Simulation summary

When a random solid solution of LaAl0.5Cu0.5O3 [#167] is calculated with r²SCAN, the volume is 11.2 Å³/atom.
We ran r2SCAN+rVV10 on Br6Mg2Sn [#162] and found that its volume is 29.3 Å³/atom.
We ran r²SCAN on a random solid solution of W0.767Nb0.233B [#63] and found that its volume is 10.6 Å³/atom.
When a random solid solution of La0.5Ca0.5Ni2Ge2 [#139] is calculated with r²SCAN, the volume is 16.9 Å³/atom.